formula  symmetry  system  method  remark  result
La2Zr2O7 (lanthanum zirconate)  Fd-3m  point defect Nb_{Zr}  DFT-HSE06  -  (+/0) thermodynamic transition level above the valence band edge 4.11 eV; (+/0) thermodynamic transition level below the conduction band edge 1.49 eV; (0/-) thermodynamic transition level above the valence band edge 4.66 eV; (0/-) thermodynamic transition level below the conduction band edge 0.94 eV; (-/2-) thermodynamic transition level above the valence band edge 4.69 eV; (-/2-) thermodynamic transition level below the conduction band edge 0.91 eV
Cs2SnI6 (cesium hexaiodostannate(IV))  Fm-3m  (111) facet, terminated by CsI3 over Sn  r2SCAN+rVV10  -  out-of-plane displacement of outer iodine atoms (positive away from the slab centre) 0.01 Å; out-of-plane displacement of outer cesium atoms (positive away from the slab centre) -0.25 Å
(110) Ca7Ni4Sn13 surface  P4/m  terminated by Ca3Sn over Sn  DFT-r2SCAN  -  work function φ 2.46 eV
zinc-blende GaAs  F-43m  Ga on As's site next to O on As's site  DFT-r2SCAN  the host may rearrange around Ga_As–O_As(-3); at or just beyond a band edge in HSE06  (-/3-) thermodynamic transition level above the valence band edge 1.17 eV
CuCo4GaS8  F-43m  (110) surface, ending in 2 S over 2 Co, from the bulk band edges  DFT-r2SCAN  -  electron affinity χ 5.23 eV
HoVO4 (holmium orthovanadate)  I41/amd  (101) facet, terminated by Ho over 2 O  DFT-r2SCAN  -  out-of-plane displacement of outer holmium atoms (positive away from the slab centre) -0.36 Å
Sr2PtGe  P21/m  (001) surface, ending in Sr over Ge  DFT-r2SCAN  -  isotropic surface stress f (tensile positive) 1.7 N/m
(010) C5H10N7NaO2 surface  P-1  terminated by H over O  r2SCAN+rVV10  -  E_surf 0.33 J m-2